First-principles data

| Formula | System | Theory | Remark | Result |
|---|---|---|---|---|
| Ru(0001) (clean surface) | reaction [C2H3N3]* + Ru(tmm)(CO)3 → [C2H3N3]Ru(tmm)(CO)2* + CO (Ru(tmm)(CO)3 = tricarbonyl(trimethylenemethane)ruthenium) at a full inhibitor layer of 1,2,4-triazole (bound by triazole → C2H3N3*; 3.8 per nm²), slab cell with a surface area of 1.57 nm² | rev-vdW-DF2//r2SCAN+rVV10 | not checked against measurements; from a constrained structure, not a true saddle | TS energy relative to separated reactants 1.18 eV; transition-state energy relative to the adsorbed state 1.74 eV |
| gas-phase reaction WCl5(NCMe) → WCl5 + MeCN | NCMe: acetonitrile | CCSD(T)//PBE0-D3(BJ) | spin-orbit coupling is treated only roughly | bond strength as the dissociation enthalpy at T = 298 K 74.2 kJ mol⁻¹ |